Simulation summary

formula; symmetry; system; functional; remark; surface energy [J/m^2]
Hf2Co; I4/mcm; (100) surface; r2SCAN meta-GGA; -; 2.1
Sr2FeSbO6; P21/c; (012) surface; r2SCAN+U; -; 1.5
TaNb(0 1 0) surface; Cmmm, no. 65; -; r2SCAN meta-GGA; -; 2.4
Ba3Si2As4(2 4 -1) surface; C2/c, no. 15; -; r2SCAN meta-GGA; -; 0.5
Li2CdI4; Pnma; (110) surface; r2SCAN+rVV10; perhaps lowered by a distortion; 0.2
K2HgSnSe4; I-42m; (100) surface; r2SCAN+rVV10; -; 0.3
cubic double perovskite Pb2MgWO6(2 1 0) surface; -; -; r2SCAN meta-GGA; -; 0.8
Mg2AlAsN4(0 1 0) surface; Pmn2_1, no. 31; -; r2SCAN meta-GGA; -; 1.5
GdNi3(01-12) surface; R-3m, no. 166; -; r2SCAN meta-GGA; -; 1.8
Ti4GeSi7(0 1 2) surface; I2_12_12_1, no. 24; -; r2SCAN meta-GGA; -; 1.9
perovskite PbRuO3(1 0 0) surface; Pnma, no. 62; -; r2SCAN meta-GGA; perhaps lowered by a distortion; 0.9
Mg2Si5N8(3 1 0) surface; Cc, no. 9; -; r2SCAN meta-GGA; -; 2.3
AgSn4Se8(0001) surface; R-3m, no. 166; -; r2SCAN+rVV10; -; 0.3
GeO; P212121; (110) surface; r2SCAN meta-GGA; -; 0.3
Hf8Ni4N(1 0 1) surface; Imma, no. 74; no spin; r2SCAN meta-GGA; -; 2.2
GeP2Se6(0001) surface; R3, no. 146; -; r2SCAN+rVV10; -; 0.1
Sc8TiN6(2-1-13) surface; R-3, no. 148; -; r2SCAN meta-GGA; -; 1.6
GeSi2S6(1 1 -1) surface; C2/c, no. 15; -; r2SCAN meta-GGA; -; 0.2
Sr4Cd3Si5(10-11) surface; P6_3/mmc, no. 194; -; r2SCAN meta-GGA; -; 0.7
SrCaTiNbO6(1 1 0) surface; F-43m, no. 216; -; r2SCAN meta-GGA; -; 1.3
Ag2HgGeSe4; I-42m; (102) surface; r2SCAN meta-GGA; -; 0.3
Ag3Al(01-12) surface; R3, no. 146; -; r2SCAN meta-GGA; -; 1.1
Pa3Ru7P4(2 0 -1) surface; C2/m, no. 12; -; r2SCAN meta-GGA; -; 1.8
FeCo3Ge; R3m; (01-18) surface; r2SCAN meta-GGA; -; 2.0